RuCo4Al5 [P4/mmm], (101) surface, 11.2 Å film | r2SCAN+rVV10 (remark: doubtful: it includes the strain energy of another functional's geometry) | surface energy: 2.9 J/m²
(100)-oriented KTlS surface [#11], 11.1 Å film | SevenNet-0 (machine-learned potential) | surface energy: 0.1 J/m²
(100)-oriented LaSnSe surface [#139], 4.2 Å film | HSE06 (remark: doubtful: it includes the strain energy of another functional's geometry) | surface energy: 0.7 J/m²
IrPdSi2 [P21/m], (010) surface, 10.5 Å film | optB88-vdW (remark: doubtful: it includes the strain energy of another functional's geometry) | surface energy: 2.1 J/m²